LAK on r2SCAN geometries gives an O atom (bonded to 1 In, 1 Ga and 2 Zn; 3.59 Å from the defect) at an O vacancy (charge +2; the missing O was bonded to 2 In and 2 Zn; nearest metals Zn at 1.9 Å, Zn at 2.3 Å, In at 2.3 Å, In at 3.0 Å and Zn at 3.3 Å) in low-density amorphous InGaZnO₄ (4.75 g/cm³) (remark: such values missed their lab check; a learned potential made the glass; the structure isn't a minimum in HSE06; includes a lasting rearrangement of the glass) a ¹⁷O quadrupole coupling constant (C_Q) of 3.78 MHz.

r2SCAN with semicore states predicts that an O atom (bonded to 2 In and 2 Ga at 1.98 to 2.40 Å) in amorphous 4:2:3 indium-gallium-zinc oxide (defect-free, melt-quenched sample 3) (remark: such values missed their lab check; a learned potential made the glass) has a ¹⁷O quadrupole coupling constant (C_Q) of -2.52 MHz.

r²SCAN gives an O atom (bonded to 3 In; 2.83 Å from the defect) at interstitial H (charge -1; as H on metal; nearest metals In at 1.9 Å, In at 2.0 Å, Ga at 2.8 Å, Ga at 3.2 Å and In at 3.4 Å) in amorphous oxide of In and Ga in the atomic ratio 3:1 (remark: such values missed their lab check; a learned potential made the glass; usually not the lowest form at this charge) a ¹⁷O quadrupole coupling constant (C_Q) of 4.50 MHz and a quadrupole asymmetry parameter η of 0.29.

LAK on r2SCAN geometries predicts that an O atom (bonded to 3 In and 1 Zn; 3.46 Å from the defect) at an O vacancy holding one H (charge -1; as H on metal; the missing O was bonded to 2 In, 1 Ga and 1 Zn; nearest metals Zn at 1.8 Å, In at 1.8 Å, Zn at 2.5 Å, In at 2.7 Å and In at 3.5 Å) in amorphous In-Ga-Zn oxide (In:Ga:Zn = 4:1:1) (remark: such values missed their lab check; a learned potential made the glass; it may ionize in a larger cell; metals trap two of the electrons, and in HSE06 such forms are almost never as stable as charge +1) has a ¹⁷O quadrupole coupling constant (C_Q) of 2.38 MHz.

LAK on r2SCAN geometries gives an O atom (bonded to 2 Ga and 2 Zn; 2.68 Å from the defect) at interstitial H (charge -1; as H on metal; nearest metals Zn at 1.6 Å, Zn at 1.8 Å, Ga at 2.8 Å, Ga at 2.9 Å and Ga at 3.1 Å) in amorphous oxide of Ga and Zn in the atomic ratio 1:2 (remark: such values missed their lab check; a learned potential made the glass; usually not the lowest form at this charge) a ¹⁷O quadrupole coupling constant (C_Q) of 2.47 MHz.

r2SCAN with semicore states predicts that an O atom (bonded to 3 In and 1 Zn at 2.07 to 2.23 Å) in amorphous 5:1:3 indium-gallium-zinc oxide (defect-free, melt-quenched sample 3) (remark: such values missed their lab check; a learned potential made the glass) has a ¹⁷O quadrupole coupling constant (C_Q) of 2.12 MHz.

LAK on r2SCAN geometries predicts that an O atom (bonded to 1 In, 1 Ga and 2 Zn; 3.11 Å from the defect) at interstitial H (charge -1; as a hydroxyl; nearest metals Zn at 2.3 Å, Zn at 2.3 Å, Ga at 2.5 Å, Ga at 2.8 Å and In at 3.0 Å) in amorphous 1:1:2 indium-gallium-zinc oxide (remark: such values missed their lab check; a learned potential made the glass; metals trap two of the electrons, and in HSE06 such forms are almost never as stable as charge +1) has a ¹⁷O quadrupole coupling constant (C_Q) of 4.05 MHz.

HSE06 on r2SCAN geometries gives an O atom (bonded to 1 In and 3 Zn; 3.41 Å from the defect) at an O vacancy (charge 0; the missing O was bonded to 4 Zn; nearest metals Zn at 1.7 Å, Zn at 1.9 Å, Zn at 1.9 Å, Zn at 3.0 Å and In at 3.4 Å) in amorphous 1:1:4 indium-gallium-zinc oxide (remark: such values missed their lab check; a learned potential made the glass; the sign means little, as η is near 1) a ¹⁷O quadrupole coupling constant (C_Q) of -3.05 MHz.